Simulation summary

At the PBEsol on r2SCAN+rVV10 geometries level, a substrate-free Hf₀.₅Zr₀.₅O₂ film with a thickness of 2 cation layers, cut parallel to the (111) plane of the polar Pca21 crystal (polar axis along c, alternating Hf and Zr planes, 4 H₂O adsorbed on each surface and 1 H⁺ transferred from the positive to the negative surface per 45 Å² cell) (remark: not checked against measurements) shows a surface energy (mean of both faces, relative to the crystal and free H2O at 0 K) of -0.38 J/m2, a formation energy relative to monoclinic P21/c bulk and gas-phase H₂O at 0 K of -215.5 meV per cation, a polymorph energy of the bulk from which the slab was cut, measured from the monoclinic (P21/c) bulk of 55.2 meV per cation and a ΔE_ads per cell for H₂O on the clean film (negative for exothermic adsorption) of -9.172 eV.
At the LDA on r2SCAN+rVV10 geometries level, a free-standing (011) film of 8 cation layers cut from polar orthorhombic (Pca21) ZrO2 (polar axis c, with 1 × (O replaced by N on the positive face and O replaced by F on the negative face) per 38 Å² cell) (remark: not checked against measurements) shows a surface energy (mean of both faces, relative to the crystal and free HF and NH3 and H2O at 0 K) of 1.84 J/m2, an energy relative to the bulk monoclinic (P21/c) phase and free HF and NH3 and H2O at 0 K of 582.4 meV per cation, a polymorph energy of the bulk from which the slab was cut, measured from the monoclinic (P21/c) bulk of 40.1 meV per cation and a vacuum level difference between the polar faces (positive minus negative) of -0.05 eV.
According to PBEsol on r2SCAN+rVV10 geometries, a free-standing (110) film of 4 cation layers cut from monoclinic (P21/c) HfO2 (bare) (remark: not checked against measurements) has a surface energy (mean of both faces) of 1.46 J/m2, a total energy relative to the bulk m-phase (P21/c) of 864.0 meV per cation and a magnitude of the vacuum-level step across the film of 0.00 eV.